compound & space group & system & functional & remark & result \\
\hline
GaP & - & Li(Ga), -1 charge state, S = 1/2, near-C3v symmetry & PBEsol on HSE06 geometries & - & summed spin population Σρ(Ga) 0.11 electrons; summed spin population Σρ(Li) 0.04 electrons; summed spin population Σρ(P) 0.85 electrons \\
beta-Ga2O3 & - & S(O)–Li(Ga) pair, q = +1, S = 1/2, Ga site (4 O neighbors, d_avg = 1.84 Å) and O site (3 Ga neighbors, d_avg = 1.91 Å), point group ~C1 & HSE06 & this charge is never the stable one & summed spin population Σρ(Ga) 0.02 electrons; summed spin population Σρ(Li) 0.00 electrons; summed spin population Σρ(O) 0.32 electrons; summed spin population Σρ(S) 0.66 electrons \\
wurtzite GaN & P63mc & Mn on Ga's site next to interstitial H, charge +1, spin 2, about Cs symmetry & PBEsol on HSE06 geometries & - & summed spin population Σρ(Ga) 0.13 electrons; summed spin population Σρ(H) 0.10 electrons; summed spin population Σρ(Mn) 3.39 electrons; summed spin population Σρ(N) 0.38 electrons \\
monoclinic InGaZnO4 & P2/m, No. 10 & Zn(Ga)–W(In) pair, Ga/Zn row-ordered, q = 0, S = 1, In site, 6 O neighbours at mean 2.19 Å, approximately Cs symmetry & PBEsol on HSE06 geometries & sensitive to the k-mesh & summed spin population Σρ(Ga) 0.02 electrons; summed spin population Σρ(In) 0.14 electrons; summed spin population Σρ(O) 0.52 electrons; summed spin population Σρ(W) 1.30 electrons; summed spin population Σρ(Zn) 0.02 electrons \\
alpha-quartz SiO2 & - & K(i)–Ga(Si) pair, defect charge +1, electron spin 1/2, point symmetry ~C1 & PBEsol on HSE06 geometries & HSE06, which gave the structure, may spread the hole too far & summed spin population Σρ(Ga) -0.01 electrons; summed spin population Σρ(K) 0.00 electrons; summed spin population Σρ(O) 1.01 electrons; summed spin population Σρ(Si) -0.01 electrons \\
MgO & - & Sc(Mg)–Ga(Mg) pair, defect charge +1, electron spin 1/2, point symmetry close to C_2v & HSE06 & this charge is never the stable one & summed spin population Σρ(Ga) 0.41 electrons; summed spin population Σρ(Mg) 0.07 electrons; summed spin population Σρ(O) 0.52 electrons; summed spin population Σρ(Sc) 0.00 electrons \\